DFT results

| formula | case | theory | remark | intrinsic activation energy of the surface step, from the adsorbed reactant [eV] |
|---|---|---|---|---|
| breakdown of RhCl(PF₃)₂* into RhCl(PF₃)* and PF₃* on an Rh(211) surface carrying a preadsorbed Al layer of 5.6 atoms per nm² | 1.78 nm² cell | optB88-vdW//rev-vdW-DF2 | the same calculation in rev-vdW-DF2 missed its lab check on clean surfaces' barriers; an adsorbed state may be short-lived; it may split as it lands | 0.37 |